Computed values

With LAK on r2SCAN geometries, we obtain for an O atom (bonded to 3 In and 1 Zn at 2.06 to 2.36 Å) in amorphous In-Ga-Zn oxide (In:Ga:Zn = 10:1:1) (defect-free, quenched sample 3) (remark: such values missed their lab check; a learned potential made the glass) a quadrupole coupling C_Q of ¹⁷O of -2.25 MHz.
Calculations on an O atom (bonded to 1 Ga and 2 Zn; 3.47 Å from the defect) at interstitial H (charge -1; as a hydroxyl; nearest metals Ga at 2.3 Å, Zn at 2.5 Å, Ga at 2.7 Å, Ga at 2.8 Å and Zn at 3.0 Å) in amorphous InGaZnO4 of low density (4.75 g/cm³) with r²SCAN (remark: such values missed their lab check; a learned potential made the glass; it may ionize in a larger cell; metals trap two of the electrons, and in HSE06 such forms are almost never as stable as charge +1; includes a lasting rearrangement of the glass) yield a quadrupole coupling C_Q of ¹⁷O of 3.70 MHz and a field-gradient asymmetry η of 0.35.
Calculations on an O atom (bonded to 2 Ga and 1 Zn at 1.82 to 2.04 Å) (the higher in coupling of 2 such) in amorphous In-Ga-Zn-O (In:Ga:Zn = 1:3:6) (pristine, quenched model 1) with r²SCAN (remark: such values missed their lab check; a learned potential made the glass) yield a quadrupole coupling C_Q of ¹⁷O of 5.52 MHz and a field-gradient asymmetry η of 0.33.
With LAK on r2SCAN geometries, we obtain for an O atom (bonded to 3 Ga; 2.46 Å from the defect) at an O vacancy holding one H (charge +1; as H on metal; the missing O was bonded to 2 In and 2 Ga; nearest metals In at 2.2 Å, Ga at 2.4 Å, Ga at 2.4 Å, In at 2.8 Å and Ga at 3.4 Å) in amorphous ternary oxide containing indium and gallium in a mole ratio of 1 to 1 (remark: such values missed their lab check; a learned potential made the glass) a quadrupole coupling C_Q of ¹⁷O of 6.27 MHz.
Calculations on an O atom (bonded to 4 In; 2.61 Å from the defect) at an O vacancy holding one H (charge -1; as H on metal; the missing O was bonded to 3 In; nearest metals In at 1.4 Å, In at 1.9 Å, In at 2.3 Å, In at 3.1 Å and In at 3.8 Å) in amorphous In2O3 with r²SCAN (remark: such values missed their lab check; a learned potential made the glass; metals trap two of the electrons, and in HSE06 such forms are almost never as stable as charge +1; the sign means little, as η is near 1) yield a quadrupole coupling C_Q of ¹⁷O of -2.15 MHz and a field-gradient asymmetry η of 0.98.
Calculations on an O atom (bonded to 2 Ga and 1 Zn; to 1 In, 1 Ga and 1 Zn without the defect; 3.33 Å from the defect) at an O vacancy (charge +2; the missing O was bonded to 2 In, 1 Ga and 1 Zn; nearest metals Zn at 1.8 Å, Ga at 2.5 Å, In at 2.6 Å, In at 2.7 Å and Zn at 3.5 Å) in amorphous In-Ga-Zn-O (In:Ga:Zn = 4:2:3) with LAK on r2SCAN geometries (remark: such values missed their lab check; a learned potential made the glass; the structure isn't a minimum in HSE06) yield a quadrupole coupling C_Q of ¹⁷O of 4.17 MHz.
Calculations on an O atom (bonded to 2 Ga and 1 Zn; to 1 In, 2 Ga and 1 Zn without the defect; 2.69 Å from the defect) at an O vacancy (charge +2; the missing O was bonded to 2 Ga and 1 Zn; nearest metals Zn at 2.0 Å, Ga at 2.2 Å, Ga at 2.3 Å, Ga at 2.5 Å and Ga at 3.3 Å) in amorphous In-Ga-Zn oxide (In:Ga:Zn = 2:1:1) with HSE06 on r2SCAN geometries (remark: such values missed their lab check; a learned potential made the glass) yield a quadrupole coupling C_Q of ¹⁷O of -3.63 MHz.
With r²SCAN, we obtain for an O atom (bonded to 1 Ga and 3 Zn; 3.93 Å from the defect) at interstitial H (charge -1; as H on metal; nearest metals Ga at 1.5 Å, Zn at 2.6 Å, Ga at 3.0 Å, Ga at 3.0 Å and Ga at 3.1 Å) in amorphous In-Ga-Zn oxide (In:Ga:Zn = 1:3:2) (remark: such values missed their lab check; a learned potential made the glass; usually not the lowest form at this charge) a quadrupole coupling C_Q of ¹⁷O of 2.62 MHz and a field-gradient asymmetry η of 0.28.
With HSE06 on r2SCAN geometries, we obtain for an O atom (bonded to 3 Ga; 3.38 Å from the defect) at interstitial H (charge +1; as a hydroxyl; nearest metals Ga at 2.5 Å, Ga at 2.6 Å, Ga at 2.9 Å, Ga at 3.0 Å and Ga at 3.3 Å) in amorphous Ga2O3 (remark: such values missed their lab check; a learned potential made the glass) a quadrupole coupling C_Q of ¹⁷O of 6.27 MHz.
Calculations on an O atom (bonded to 3 In and 1 Zn; 3.74 Å from the defect) at an O vacancy holding two H (charge +2; as one H on metal and a hydroxyl; the missing O was bonded to 2 In and 2 Zn; nearest metals In at 2.0 Å, Zn at 2.1 Å, In at 2.7 Å, Zn at 3.3 Å and Zn at 3.4 Å) in amorphous In-Zn oxide (In:Zn = 2:1) with HSE06 on r2SCAN geometries (remark: such values missed their lab check; a learned potential made the glass) yield a quadrupole coupling C_Q of ¹⁷O of 2.86 MHz.
Calculations on an O atom (bonded to 4 Zn; 3.63 Å from the defect) at an O vacancy holding two H (charge 0; as two H on metals; the missing O was bonded to 4 Zn; nearest metals Zn at 1.9 Å, Zn at 2.0 Å, Zn at 2.1 Å, Zn at 2.1 Å and Zn at 3.7 Å) in amorphous In-Ga-Zn-O (In:Ga:Zn = 1:1:4) with LAK on r2SCAN geometries (remark: such values missed their lab check; a learned potential made the glass; includes a lasting rearrangement of the glass) yield a quadrupole coupling C_Q of ¹⁷O of 0.59 MHz.
Calculations on an O atom (bonded to 2 In and 1 Zn; 3.86 Å from the defect) at interstitial H (charge -1; as a hydroxyl; nearest metals Zn at 2.4 Å, Zn at 2.4 Å, In at 2.5 Å, In at 2.6 Å and Zn at 3.4 Å) in amorphous In-Zn oxide (In:Zn = 1:3) with r²SCAN (remark: such values missed their lab check; a learned potential made the glass; it may ionize in a larger cell; metals trap two of the electrons, and in HSE06 such forms are almost never as stable as charge +1) yield a quadrupole coupling C_Q of ¹⁷O of 2.98 MHz and a field-gradient asymmetry η of 0.58.
With r2SCAN with semicore states, we obtain for an O atom (bonded to 1 Ga and 3 Zn at 1.84 to 2.14 Å) in amorphous ternary oxide containing gallium and zinc in a mole ratio of 1 to 2 (pristine, quenched model 1) (remark: such values missed their lab check; a learned potential made the glass) a quadrupole coupling C_Q of ¹⁷O of 3.15 MHz.
With r2SCAN with semicore states, we obtain for an O atom (bonded to 1 In, 1 Ga and 2 Zn at 2.00 to 2.16 Å) in amorphous In-Ga-Zn-O (In:Ga:Zn = 3:1:2) (pristine, quenched model 1) (remark: such values missed their lab check; a learned potential made the glass) a quadrupole coupling C_Q of ¹⁷O of -2.54 MHz.
With r²SCAN, we obtain for an O atom (neighbours In at 2.10 Å (which has 6 O), In at 2.13 Å (5 O), In at 2.20 Å (6 O), In at 2.48 Å (6 O); 2.49 Å from the defect) at interstitial H (charge -1; as H on metal; nearest metals In at 1.8 Å, In at 2.0 Å, Ga at 2.8 Å, In at 3.0 Å and Ga at 3.7 Å) in amorphous ternary oxide containing indium and gallium in a mole ratio of 3 to 1 (remark: such values missed their lab check; a learned potential made the glass; usually not the lowest form at this charge) a quadrupole coupling C_Q of ¹⁷O of 3.19 MHz and a field-gradient asymmetry η of 0.65.
Calculations on an O atom (bonded to 3 In and 1 Ga at 1.98 to 2.32 Å) in amorphous In-Ga-Zn-O (In:Ga:Zn = 4:1:1) (pristine, quenched model 4) with LAK on r2SCAN geometries (remark: such values missed their lab check; a learned potential made the glass) yield a quadrupole coupling C_Q of ¹⁷O of 2.06 MHz.
Calculations on an O atom (bonded to 1 In, 1 Ga and 1 Zn; 3.68 Å from the defect) at an O vacancy (charge +2; the missing O was bonded to 2 In, 1 Ga and 1 Zn; nearest metals Zn at 2.0 Å, Ga at 2.4 Å, In at 2.4 Å, In at 2.4 Å and Zn at 3.2 Å) in amorphous In-Ga-Zn-O (In:Ga:Zn = 2:1:2) with HSE06 on r2SCAN geometries (remark: such values missed their lab check; a learned potential made the glass; includes a lasting rearrangement of the glass) yield a quadrupole coupling C_Q of ¹⁷O of 2.96 MHz.
Calculations on an O atom (bonded to 1 In, 1 Ga and 1 Zn; 3.68 Å from the defect) at interstitial H (charge +1; as a hydroxyl; nearest metals Zn at 2.2 Å, Zn at 2.4 Å, Zn at 2.5 Å, Ga at 2.5 Å and In at 2.7 Å) in amorphous In-Ga-Zn-O (In:Ga:Zn = 1:1:2) with HSE06 on r2SCAN geometries (remark: such values missed their lab check; a learned potential made the glass) yield a quadrupole coupling C_Q of ¹⁷O of 5.23 MHz.
Calculations on an O atom (bonded to 3 In; 2.17 Å from the defect) at interstitial H (charge +1; as a hydroxyl; nearest metals Zn at 2.3 Å, In at 2.5 Å, Zn at 2.6 Å, In at 2.6 Å and In at 2.8 Å) in amorphous In-Ga-Zn-O (In:Ga:Zn = 2:2:1) with HSE06 on r2SCAN geometries (remark: such values missed their lab check; a learned potential made the glass) yield a quadrupole coupling C_Q of ¹⁷O of 5.42 MHz.
With r²SCAN, we obtain for an O atom (bonded to 3 In and 1 Zn; 3.13 Å from the defect) at an O vacancy holding one H (charge -1; as H on metal; the missing O was bonded to 1 Ga and 2 Zn; nearest metals Zn at 2.0 Å, Zn at 2.0 Å, Ga at 2.1 Å, In at 2.6 Å and Ga at 3.3 Å) in amorphous In-Ga-Zn-O (In:Ga:Zn = 5:1:3) (remark: such values missed their lab check; a learned potential made the glass; metals trap two of the electrons, and in HSE06 such forms are almost never as stable as charge +1) a quadrupole coupling C_Q of ¹⁷O of 2.52 MHz and a field-gradient asymmetry η of 0.34.
With LAK on r2SCAN geometries, we obtain for an O atom (bonded to 4 In; 3.22 Å from the defect) at interstitial H (charge -1; as a hydroxyl; nearest metals Zn at 2.5 Å, In at 2.6 Å, In at 2.8 Å, In at 2.9 Å and In at 2.9 Å) in amorphous ternary oxide containing indium and zinc in a mole ratio of 5 to 1 (remark: such values missed their lab check; a learned potential made the glass; it may ionize in a larger cell; metals trap two of the electrons, and in HSE06 such forms are almost never as stable as charge +1; includes a lasting rearrangement of the glass) a quadrupole coupling C_Q of ¹⁷O of 2.57 MHz.